DFT results

Within rev-vdW-DF2//r²SCAN+rVV10, the reaction Si2H6(g) → SiH3* + SiH3* (dissociative adsorption) at the two atoms of one dimer (bare Si and bare Si) on otherwise Cl-terminated Si(001)-(2×1) (surface supercell of 2.36 nm²) (remark: r2SCAN+rVV10 missed its lab check on barriers) is found to have an activation barrier (from the adsorbed state) of 0.47 eV, a transition-state energy (relative to the separated reactants) of -0.21 eV, a reverse barrier of 2.26 eV and an overall barrier (largest rise from any state to a later one) of 0.47 eV.

The P–vacancy complex (P(Si)–Va(Si)) in 4H-SiC (space group P63mc) (4H polytype, charge 0, spin 3/2, on the hexagonal site of Si and the quasi-cubic site of Si, about Cs symmetry, nucleus: Si with 4 C at 1.83 to 1.91 Å, 1.83 Å from the atom with the most spin) was studied in r²SCAN on HSE06 geometries (remark: the isotropic part lacks core polarization), where its isotropic ²⁹Si hyperfine coupling a equals 10.2 MHz and its axial ²⁹Si hyperfine coupling b (A∥ = a + 2b) equals -0.17 MHz.

Si on Al's site in Ni2Al3 (space group P-3m1) (the 2d Al site) was studied in PBEsol + defect scattering theory (remark: not checked against measurements), where its residual resistivity in the dilute limit (averaged over directions) equals 1.56 μΩ cm per at.%.

Within r²SCAN, an O atom (bonded to 1 In, 1 Ga and 1 Zn; 3.20 Å from the defect) at interstitial H (charge -1; as H on metal; nearest metals Zn at 1.7 Å, In at 1.9 Å, Zn at 2.9 Å, In at 2.9 Å and In at 3.4 Å) in amorphous InGaZnO4 of low density (5.53 g/cm³) (remark: not checked against measurements; a learned potential made the glass; usually not the lowest form at this charge; without the cell's charged background, about 0.2 eV higher per unit of positive charge; with the core hole its sign may differ) is found to have an initial-state O 1s binding-energy shift (relative to its element's mean in the defect-free film) of -0.13 eV and an initial-state O 1s binding-energy shift (relative to the same atom without the defect) of -0.11 eV.

Within DLPNO-CCSD(T)/CBS//B3LYP-D4 plus ωB97M-V/SMD solvation, the breaking of the silicon-silicon bond in SiH(SiH3)2-SiH3 (a molecular model of silicon) by the OH⁻ ion in water (extra explicit waters: 3, etchant: 1 M, mechanism: associative) (remark: this method missed its lab check) is found to have a Gibbs energy of the product complex relative to the separated reactants (25 °C) of -57.6 kJ/mol.

the gas-phase reaction AlH(CH3)Cl → AlCl + CH4 was studied in transition-state theory on r²SCAN-D4//PBE0-D3(BJ) with Lindemann falloff (remark: the same calculation in ωB97M-V missed its lab check on main-group rates; the program warned about an electronic state), where its log10 of the rate constant in s⁻¹ (300 °C, in 100 Pa of N2) equals -15.5.

ScHCl (space group R-3m) (r²SCAN geometry) was studied in LAK + Boltzmann transport with a constant mean free path (remark: the same calculation in r2SCAN missed its lab check; without dispersion, so weakly bound layers or chains may lie too far apart; so anisotropic that a polycrystal's value can lie far from the mean; numerically unsure, as it hardly conducts in one direction), where its apparent carrier density from the size of the mean Hall coefficient at 295 K equals 0.0770 ×10²² cm⁻³.

The etch step (*Ge)2(*GeH)GeH + HF(g) + HF(g) → (*Ge)2(*GeH)GeF + HF(g) + H2(g) (HF replacing H, with a second HF as the proton's relay) on germanium (100) surface in the 2×1 reconstruction with one hydrogen atom at each end of every dimer (in-plane cell area of 1.28 nm²) was studied in HSE06-D3(BJ)//r²SCAN+rVV10 with a CCSD(T) cluster correction (remark: r2SCAN+rVV10 missed its lab check on barriers), where its activation barrier (from the adsorbed state) equals 1.48 eV, its transition-state energy (relative to the separated reactants) equals 1.08 eV and its reverse barrier (from the adsorbed products) equals 1.82 eV.

The reaction HfCp(NMe2)3 → Hf(C5H5)(NMe2)2* + NMe2* (HfCp(NMe2)3 = (cyclopentadienyl)tris(dimethylamido)hafnium) on a-WO3 with 4.1 OH/nm² (W native oxide model) (1.46 nm² supercell, gas pressure 10 Pa) was studied in transition-state theory on HSE06-D3(BJ)//r²SCAN+rVV10 (remark: r2SCAN+rVV10 missed its lab check on sticking probabilities; one patch of a glass that a learned potential made; with estimated vibrations), where its log10 of the rate constant of the reaction from the adsorbed state in s⁻¹ (250 °C) equals 12.0.

An O atom (bonded to 2 Ga and 1 Zn; 2.78 Å from the defect) at interstitial H (charge -1; as H on metal; nearest metals Ga at 1.6 Å, In at 2.4 Å, Zn at 2.9 Å, Ga at 2.9 Å and Ga at 3.0 Å) in a-In–Ga–Zn–O with cation ratio In:Ga:Zn = 1:3:6 was studied in r²SCAN (remark: not checked against measurements; a learned potential made the glass; usually not the lowest form at this charge; without the cell's charged background, about 0.2 eV higher per unit of positive charge; with the core hole its sign may differ), where its initial-state O 1s binding-energy shift (relative to its element's mean in the defect-free film) equals 0.23 eV and its initial-state O 1s binding-energy shift (relative to the same atom without the defect) equals -0.11 eV.

The reaction [C6H4N3]* + MoO2Cl2 → Cl* + [C6H4N3]MoO2Cl at a full inhibitor layer of benzotriazole (bound by benzotriazole + OH* → C6H4N3* + H2O; 2.1 per nm²), less one molecule per cell, on amorphous SiO2 with 4.1 OH/nm² (1.45 nm² supercell, gas pressure 10 Pa) was studied in transition-state theory on r²SCAN+rVV10 (remark: not checked against measurements; an unconfirmed saddle; one patch of a glass that a learned potential made; the reference layer relaxed to a lower form; the separated products may be too high; the slab has a lower form; with estimated vibrations), where its log10 of the net rate per site in s⁻¹, ignoring competing reactions (250 °C) equals -7.3, its log10 of the net rate per site in s⁻¹, ignoring competing reactions (400 °C) equals -5.8 and its log10 of the net rate per site in s⁻¹, ignoring competing reactions (550 °C) equals -4.8.

Within RPBE//r²SCAN+rVV10, the reaction Al* + 3 F* + Si(CH3)3(OCH3)(g) → Al vacancy + AlF2(OCH3)(g) + SiF(CH3)3(g) at a top Al atom (originally bonded to 2 O and 2 F) on non-crystalline Al2O3 with 7.2 F atoms per square nanometre (cell area 1.11 nm²) (remark: r2SCAN+rVV10 missed its lab check on which materials etch; one patch of a glass that a learned potential made; the surface is metastable, as it has a lower form) is found to have an overall reaction energy per atom removed of 1.65 eV.

Within HSE06 on r²SCAN+rVV10 geometries, an unsupported 4-cation-layer (001) slab cleaved from ferroelectric o-Hf0.5Zr0.5O2 (Pca21) (1 O²⁻ per 53 Å² in excess on the positive surface with an equal deficit on the negative surface, 1×2 cell, Hf and Zr occupying alternate planes, polar along c) (remark: not checked against measurements; it may have no barrier to the lower form; only metastable) is found to have a surface energy (mean of both faces) of 1.84 J/m², an energy relative to the bulk monoclinic (P21/c) phase of 825.6 meV per cation and a vacuum level at the polarization's positive face minus that at its negative face of 0.82 eV.

Si-for-Hf substitution at the (010)-plane 180° ferroelectric domain wall in o-phase (Pca2_1) Hf0.5Zr0.5O2 (with the tetragonal pattern kept and the polar layers in register, cations ordered in planes that alternate along c, at +1% biaxial strain across the polar axis, charge 0, defect at (0, 0, 0) of the non-polar parent's cell, one defect per 53 Å² of wall) was studied in HSE06 on r²SCAN+rVV10 geometries (remark: not checked against measurements; the defect partly reverses its neighbours), where its size of its energy difference between the two domains equals 0.000 eV.

C on N's site next to interstitial O in beta-Si3N4 (space group P63/m) (charge +1, Cs symmetry, atom: the defect's O, with 1 C and 1 Si as neighbours) was studied in r²SCAN, where its bond angle C-O-Si equals 151 degrees.

the reaction Ru(C2H5)Cp(CO)2* + H* → Ru(C2H5)(CO)2* + CpH* on Ru(0001) was studied in harmonic transition-state theory on rev-vdW-DF2 (remark: this method missed its lab check on barriers; only an estimate, as no saddle converged), where its log10 of the forward rate constant in s⁻¹ (200 °C, per site at unit coverages) equals 4.8, its log10 of the forward rate constant in s⁻¹ (300 °C, per site at unit coverages) equals 6.5, its log10 of the forward rate constant in s⁻¹ (400 °C, per site at unit coverages) equals 7.8 and its log10 of the backward rate constant in s⁻¹ (300 °C, per site at unit coverages) equals 0.5.

Cp adsorbed on Si-terminated TaSi2(10-12) was studied in RPBE//rev-vdW-DF2 (remark: the same calculation in rev-vdW-DF2 missed its lab check), where its formation energy (against CH4(g) and H2(g)) equals 6.64 eV.

the gas-phase reaction Zr(OEt)4 + NH3 → Zr(NH2)(OEt)3 + EtOH was studied in ωB97M-V//PBE0-D3(BJ) (remark: not checked against measurements; the saddle lies below the separated products; the barrier from the reactants' complex may be much higher), where its activation enthalpy at 298 K (one step, from separated reactants) equals 35.7 kJ/mol, its Gibbs energy of activation at 298 K and 1 bar (one step, from separated reactants) equals 83 kJ/mol, its Gibbs energy of activation at 500 K and 1 bar (one step, from separated reactants) equals 115 kJ/mol and its Gibbs energy of activation at 700 K and 1 bar (one step, from separated reactants) equals 146 kJ/mol.

Within ωB97M-V//ωB97X-D3(BJ), gaseous Mo(O)EtCl (name: chloro(ethyl)oxomolybdenum) (remark: a ground state's spin is unsure) is found to have a change in the cation's energy on relaxing from the neutral's geometry of -0.19 eV and a change in the anion's energy on relaxing from the neutral's geometry (the anion is rearranged) of -1.75 eV.

a single Ru adatom on one layer of pseudomorphic Ag on W(110) was studied in RPBE (remark: not checked against measurements; the clean slab's structure differs between functionals; the added element's arrangement is assumed), where its hopping diffusion barrier in the easiest direction equals 0.231 eV and its barrier for exchange with a surface atom equals 0.440 eV.

O at an interstitial site in amorphous In-Zn oxide (In:Zn = 5:1 at. ratio) (at a site where it relaxes in charge state 0 to a peroxide ion, with O–In bonds of 2.16 and 2.24 Å on one O and 2.16 and 2.28 Å on the other) was studied in r²SCAN (remark: a learned potential made the glass; not checked against measurements, and a related check on crystals missed; the RPA puts such levels lower in energy; one site in one model; includes a lasting rearrangement of the glass), where its transition level below conduction band (0/-2) equals 0.27 eV.

Within GGA-PBEsol, vacancies created by randomly removing Ru atoms in Ru2Al3 (space group I4/mmm) (Ru-site fraction 15%, overall site fraction 6.0/100) is found to have a shortest distance from Ru to the nearest Ru of 2.90 Å, a shortest distance from Ru to the nearest Al of 2.44 Å and a shortest distance from Al to the nearest Al of 2.63 Å.

the gas-phase dissociative electron attachment e⁻ + CF3COMe → CF3C(O)CH2⁻ + H (parent molecule: 1,1,1-trifluoroacetone) was studied in CCSD(T)//ωB97X-D3(BJ) (remark: not checked against measurements), where its thermochemical threshold energy at 0 K equals 1.51 eV.

Within B3LYP-D4/C-PCM with 12 explicit outer waters, the [Cu(C3H5NO2S)(H2O)]⁻ anion in water (T-shaped, singlet, ligand bound by 1 amine N and 1 thiol S; ligand, in any protonation state: L-cysteinate) is found to have a mean bond length from Cu to the ligand's amine N of 2.057 Å, a mean bond length from Cu to the ligand's thiol S of 2.316 Å, a mean bond length from Cu to water of 2.041 Å, a number of hydrogen bonds donated to the outer waters of 3 and a number of hydrogen bonds accepted from the outer waters of 8.

Within rev-vdW-DF2, AlH(EtCp) adsorbed on Al/Co-terminated CoAl(110) (remark: some starts fell apart, so it may be short-lived) is found to have a shortest bond from adsorbate Al to surface Co of 2.29 Å, a shortest bond from adsorbate Al to surface Al of 2.52 Å, a shortest bond from adsorbate C to surface Co of 2.07 Å, a shortest bond from adsorbate C to surface Al of 2.51 Å, a shortest bond from adsorbate H to surface Co of 1.55 Å and a longest C-C bond length within the adsorbate of 1.54 Å.

Within r²SCAN+rVV10, polar orthorhombic HfO2 (space group Pca2_1) with 6.25% of the cations replaced by Al and 6.25% by Ta (no applied stress, one SQS realization with cell contents Hf28Al2Ta2O64) is found to have an effective coordination number of Al of 5.6, a mean bond length of Al of 1.964 Å, an effective coordination number of Hf of 6.7, a mean bond length of Hf of 2.124 Å, an effective coordination number of Ta of 6.5 and a mean bond length of Ta of 2.035 Å.

Within optB88-vdW//rev-vdW-DF2, the reaction MoO2(acac)2* → MoO2(CH3C(O)CHC(CH2)O)(acac)* + H* on Mo(321) (acac: acetylacetonate) (remark: this method puts whole depositions too far uphill) is found to have a reaction energy (each species adsorbed separately) of -1.72 eV.

CNH* on the Mo/N-terminated β-Mo2N(001) surface was studied in r²SCAN+rVV10//rev-vdW-DF2 (remark: the same calculation in rev-vdW-DF2 missed its lab check; the program warned about an electronic state), where its formation energy (against CH4(g), NH3(g) and H2(g)) equals 1.09 eV.

Within RPBE//r²SCAN+rVV10, the reaction Hf* + F* + HNMe2(g) → Hf(NMe2)* + HF(g) at a top Hf atom (originally bonded to 5 F and 1 O) on non-crystalline HfO2 with 6.7 F atoms per square nanometre (cell area 1.19 nm²) (remark: not checked against measurements; one patch of a glass that a learned potential made; the surface is metastable, as it has a lower form) is found to have a reaction energy of the ligand's uptake of 1.36 eV.

the gas-phase reaction Y(nPr)Cl2 → YCl2 + nPr was studied in PBE0-D3(BJ) (remark: not checked against measurements), where its bond dissociation enthalpy at 298 K equals 269.9 kJ/mol and its reaction entropy at 298 K and 1 bar equals 181 J/(mol K).

the gas-phase reaction CoO → Co + O was studied in a collision-limit estimate on PBE0-D3(BJ) with Lindemann falloff (remark: not checked against measurements), where its log10 of an upper bound on the rate constant in s⁻¹ (300 °C, in 100 Pa of N2) equals -25.5.

scission of surface-bound CH3CH(CH3)NC(CH3)(O)NC(CH3)CH3 into surface-bound CH3CH(CH3)NC(CH3)O and CH3C(CH3)N on Co(0001) was studied in rev-vdW-DF2, where its N-C distance in the transition state (breaking bond) equals 1.84 Å, its magnitude of the transition state's imaginary frequency (rigid slab) equals 274 cm-1, its net Bader charge on the adsorbate in the transition state equals -1.39 e and its zero-point correction to the forward barrier equals -0.07 eV.